{"compound": "BaB4N5H", "space_group": "Pnma", "method": "DFT (r2SCAN)", "volume per atom [Å³ per atom]": 13.0}
{"compound": "BiAs3O9", "space_group": "Cc", "method": "DFT (r2SCAN)", "volume per atom [Å³ per atom]": 16.4}